Calculated properties

WC predicts that B2 CoGa has a density of states within about 0.4 eV of the Fermi level of 0.621 states/eV per atom.

optB88-vdW predicts that Ga(Al) (site 1 of 4) in trigonal ordered Sr0.75Ca0.25Al2 (P3m1) (1/24 substitution) has a density of states within about 0.4 eV of the Fermi level of 0.485 states/eV per atom.